Simulation summary

Task: estimate the r2SCAN meta-GGA result for As substituting for S in a sheet of YZnPS (1 in 8) (remark: doubtful).
Answer: electron affinity 5.91 eV

Q: What does HSE06 hybrid DFT give for a Cu$_2$CdSiS$_2$Te$_2$(110) slab (Fmm2) (11.5 Å film)?
A: The electron affinity is 3.77 eV.

Q: What does WC give for a Mg$_2$Zn$_3$S$_3$Te$_2$(11$\bar{2}$0) slab (R3m) (8.2 Å film)?
A: The electron affinity is 3.15 eV.

Task: estimate the DFT (PBEsol) result for a BeZnTe$_2$(010) slab (Cm) (6.2 Å film).
Answer: electron affinity 4.08 eV

Q: What does PBEsol+D3 give for a BaBF$_5$(100) slab (Pmn2$_1$) (9.9 Å film)?
A: The electron affinity is 0.63 eV.

Task: estimate the DFT (PBEsol) result for an In$_2$ZrCl$_6$(001) slab (C2/m) (5.7 Å film).
Answer: electron affinity 4.14 eV

Q: What does HSE06 hybrid DFT give for a La$_2$PtSe(11$\bar{2}$0) slab (P6$_3$/mmc) (4.1 Å film) (remark: doubtful: this k-mesh is coarse for a metal)?
A: The electron affinity is 3.03 eV.

Task: estimate the r2SCAN meta-GGA result for a lonsdaleite Si(10$\bar{1}$1) slab (13.2 Å film, hydrogen-capped).
Answer: electron affinity 3.74 eV

Q: What does HSE06 hybrid DFT give for a Ga$_2$AlN$_2$P(100) slab (Imm2) (5.1 Å film)?
A: The electron affinity is 3.74 eV.

Task: estimate the DFT-LDA result for the (101) surface of CsAlTe2 (I4/mcm) (13.9 Å film).
Answer: electron affinity 2.56 eV

Q: What does HSE06 hybrid DFT give for a SrAg$_5$Se$_4$(100) slab (Immm) (8.4 Å film)?
A: The electron affinity is 3.93 eV.

Task: estimate the rVV10 result for a nanosheet of Ga$_3$SeS$_2$ (Cm) (2 layers) (remark: doubtful).
Answer: electron affinity 4.33 eV

Q: What does r2SCAN+D3(BJ)-ATM give for a SrTcO$_3$(100) slab (C2/m) (12.2 Å film)?
A: The electron affinity is 2.95 eV.

Q: What does HISS+SOC give for a CdHg$_2$SeTe$_2$(100) slab (Imm2) (6.8 Å film)?
A: The electron affinity is 4.07 eV.

Task: estimate the HSEsol result for a CsSnBi(11$\bar{2}$0) slab (P6$_3$mc) (9.2 Å film).
Answer: electron affinity 2.80 eV

Q: What does HSE06 hybrid DFT give for a KCuSe(11$\bar{2}$0) slab (P6$_3$/mmc) (8.2 Å film)?
A: The electron affinity is 2.12 eV.